DFT results

We ran mTASK on a sheet of WMoS3Se (+1% uniaxial strain in its plane, at right angles to a shortest lattice vector) and found that its electron effective mass is 0.35 m_e. When KNaMnCl6 (C2) (spiral order, spins rotating in 120° steps) is calculated with PBEsol, the maximum local spin moment is 2.671 μB and the energy relative to the ferromagnetically initialized state is -0.177 meV per Mn atom.